Within r²SCAN with semicore states, an O atom (bonded to 2 In, 1 Ga and 1 Zn at 1.90 to 2.22 Å) in InGaZnO4 in a low-density amorphous state at 4.75 g/cm³ (defect-free, quenched sample 5) (remark: such values missed their lab check; a learned potential made the glass) is found to have a quadrupole coupling C_Q of ¹⁷O of -1.81 MHz.